DFT results

| Formula | Space group | Case | Theory | V/N [Å3/atom] |
|---|---|---|---|---|
| Al2VO4 | Pbcm | - | r2SCAN+U | 9.6 |
| Mg2VSe4F | P-1 | - | r2SCAN+rVV10 | 19.9 |
| Hf2NbO6 | P21/c | - | HSE06 | 11.3 |
| Sc2Sn2O5 | P-1, #2 | - | r2SCAN+rVV10 | 15.3 |
| NaCaCoF6 | P321 | - | r2SCAN+U | 13.6 |
| La3TiO6 | F-43m, #216 | - | r2SCAN+U | 20.0 |
| W5AuBi | P4mm, #99 | - | r2SCAN | 18.6 |
| Na4Ir3O8 | P4132 | - | r2SCAN | 12.1 |
| Li3SrGaSe4 | Pca21, #29 | - | r2SCAN | 24.5 |
| SbAsSe4 | C2/m, #12 | - | r2SCAN+rVV10 | 26.2 |
| IrI2Br2 | P-1 | no spin | r2SCAN+rVV10 | 31.3 |
| Bi2FeO5 | Cmc21, #36 | - | r2SCAN+U+rVV10 | 14.0 |